Al$_4$Y$_2$Sr$_6$O$_{15}$ in C2, no. 5 / an independent-particle absorption spectrum (r²SCAN, shifted to HSE06's gap) / long-wave birefringence by independent particles 0.020 / spread of the onset of absorption between polarisations 0.22 eV / long-wave refractive index by independent particles 1.77 / electronic permittivity by independent particles 3.13 / absorption coefficient at 589 nm 0.00 per μm / birefringence at 589 nm, if that lies below the direct gap 0.021
V$_5$Mg$_8$O$_{16}$ in P1, no. 1 / r²SCAN+U with independent particles and r²SCAN+U's gap, at long wavelengths / long-wave birefringence by independent particles 0.452 / long-wave refractive index by independent particles 2.21
La7Nb3W4O30 in P-1 / r²SCAN with independent particles and HSE06's gap, at long wavelengths / long-wave birefringence by independent particles 0.137 / long-wave refractive index by independent particles 2.16
LuVO3 in Pnma / r²SCAN+U with independent particles and r²SCAN+U's gap, at long wavelengths / long-wave birefringence by independent particles 0.140 / long-wave refractive index by independent particles 2.38
α-V$_2$Cu$_3$O$_8$ / r²SCAN+U with independent particles and r²SCAN+U's gap, at long wavelengths / long-wave birefringence by independent particles 0.273 / long-wave refractive index by independent particles 2.34
Ga$_2$Te$_3$ in Cc, no. 9 / r²SCAN with independent particles and HSE06's gap, at long wavelengths / long-wave birefringence by independent particles 0.068 / long-wave refractive index by independent particles 3.16
CuAg$_2$AsS$_4$ in I-4, no. 82 / r²SCAN with independent particles and HSE06's gap, at long wavelengths / long-wave birefringence by independent particles 0.038 / long-wave refractive index by independent particles 2.78
Sb4Te3S3 in Pmc21 / r²SCAN with independent particles and HSE06's gap, at long wavelengths / long-wave birefringence by independent particles 0.547 / long-wave refractive index by independent particles 4.08
AlInO$_3$ in P6$_3$/mmc, no. 194 / r²SCAN+rVV10 with independent particles and HSE06's gap, at long wavelengths / long-wave birefringence by independent particles 0.044 / long-wave refractive index by independent particles 1.85
CdGa4Sb4Se in R3m / r²SCAN with independent particles and HSE06's gap, at long wavelengths / long-wave birefringence by independent particles 0.059 / long-wave refractive index by independent particles 3.41
V$_3$Zn$_2$O$_8$ in P6$_3$mc, no. 186 / r²SCAN+U with independent particles and r²SCAN+U's gap, at long wavelengths / long-wave birefringence by independent particles 0.517 / long-wave refractive index by independent particles 2.71
NaSbTe$_2$ in R-3m, no. 166 / r²SCAN with independent particles and HSE06's gap, at long wavelengths / long-wave birefringence by independent particles 0.580 / long-wave refractive index by independent particles 3.94
CdHgMg$_2$Se$_4$ in I-42m, no. 121 / r²SCAN+rVV10 with independent particles and HSE06's gap, at long wavelengths / long-wave birefringence by independent particles 0.007 / long-wave refractive index by independent particles 2.39
In$_2$S$_3$ in R-3c, no. 167 / r²SCAN+rVV10 with independent particles and HSE06's gap, at long wavelengths / long-wave birefringence by independent particles 0.028 / long-wave refractive index by independent particles 2.74 [experiment: In2S3 (γ, P-3m1): refractive index 2.84 (300 K, Sb-doped)]
MnCaO$_3$ in Pnma, no. 62 / r²SCAN with independent particles and HSE06's gap, at long wavelengths / long-wave birefringence by independent particles 0.014 / long-wave refractive index by independent particles 2.59
CaSiP2 in I-42d / r²SCAN with independent particles and HSE06's gap, at long wavelengths / long-wave birefringence by independent particles 0.190 / long-wave refractive index by independent particles 2.93